{"compound": "WGeSi", "space_group": "Cm", "system": "Bi substituting for Ge (next to 1 Ge, 4 Si and 5 W), 16.7% Bi", "method": "LAK", "N(E) within ~0.4 eV of EF [states/eV per atom]": 0.204}
{"compound": "cubic ordered Ta0.75Nb0.25", "space_group": "Fm-3m, cubic", "method": "PBEsol", "N(E) within ~0.4 eV of EF [states/eV per atom]": 1.298, "G_Hill [GPa]": 64.45, "E_Hill [GPa]": 174.7, "highest Γ-point phonon frequency of the simulation cell [1/cm]": 191.3, "mixing energy relative to Ta and Nb in the Im-3m structure [meV atom⁻¹]": -0.755, "ν_VRH": 0.356}
{"compound": "AlCNb2 MAX phase", "space_group": "P6_3/mmc, hexagonal", "system": "neutral aluminum on the carbon site (AlC), 32-atom cell", "method": "PBE", "N(E) within ~0.4 eV of EF [states/eV per atom]": 0.371}
{"compound": "W6RhPt", "space_group": "P4/mmm", "system": "Au substituting for Pt, 1 in 4", "method": "PBE", "N(E) within ~0.4 eV of EF [states/eV per atom]": 0.823}